First-principles data

Within DFT-r2SCAN, Zr<sub>3</sub>Rh<sub>4</sub>Si<sub>4</sub> [Immm, orthorhombic] is found to have an elastic constant (C11) of 275 GPa, an elastic constant (C12) of 152 GPa, an elastic constant (C13) of 152 GPa, an elastic constant (C22) of 321 GPa, an elastic constant (C23) of 115 GPa and an elastic constant (C33) of 351 GPa.

Within r2SCAN+U, Ba<sub>2</sub>MnRuO<sub>6</sub> [C2/m, monoclinic] is found to have an electron effective mass of 2.90 electron masses.

Within r2SCAN+rVV10, La<sub>2</sub>SbS [R-3m, rhombohedral] is found to have a resistivity times mean free path along worst axis of 24.8 ×10⁻¹⁶ Ω m².

Within r2SCAN+rVV10, CsTlRhCl<sub>6</sub> [P312, trigonal] is found to have a hole mass (in the ab plane) of 46 m_e.

Within DFT-r2SCAN, MgCdS2 [R-3m] is found to have a formation energy of -1.18 eV per atom.

Within r2SCAN + spin-orbit coupling, YCuOS [P2<sub>1</sub>, monoclinic] is found to have a valence spin splitting of 0.00 meV, a valence spin splitting coefficient α of 0.08 eV Å and a conduction spin splitting of 0.00 meV.

Within r2SCAN+rVV10, Cs<sub>3</sub>La<sub>2</sub>AcSe<sub>6</sub> [C2/m, monoclinic] is found to have an electron effective mass of 0.56 electron masses.

Al<sub>6</sub>C<sub>3</sub>N<sub>2</sub> [R-3m, rhombohedral] was studied in DFT-r2SCAN, where its interband onset equals 2.90 eV, its sunlight absorbed by an opaque piece equals 80 %, its daylight through a 10 nm film equals 85 %, its width of hyperbolic range equals 0.00 eV and its mean interband ε2 from 800 to 2500 nm equals 0.16.

Sc<sub>2</sub>MnZnC [P4/mmm, tetragonal] was studied in DFT-r2SCAN, where its field gradient Vzz (Sc) equals -8.86 ×10²¹ V/m², its field gradient's asymmetry (Sc) equals 0.13, its quadrupole coupling size (Sc) equals 47.2 MHz, its highest NQR line (Sc) equals 10.1 MHz, its field gradient Vzz (Mn) equals -15.6 ×10²¹ V/m² and its field gradient's asymmetry (Mn) equals 0.00.

Ba2Rh4InSn [P-3m1] was studied in DFT-r2SCAN, where its resistivity times mean free path along worst axis equals 787 ×10⁻¹⁶ Ω m².

Within r2SCAN+rVV10 shifted to the HSE06 gap, C5H5BrClN [Pca21] is found to have a refractive index at long wavelengths of 1.82, an electronic permittivity of 3.31, a refractive index at 589 nm of 1.87, a birefringence at long wavelengths of 0.292, a birefringence at 589 nm of 0.336 and a Abbe number of 22.

Cs<sub>3</sub>KAg<sub>2</sub>F<sub>9</sub> [P-3m1, trigonal] was studied in DFT-r2SCAN, where its hole mass (in the ab plane) equals 4.9 m_e and its hole mass (along c) equals 8.4 m_e.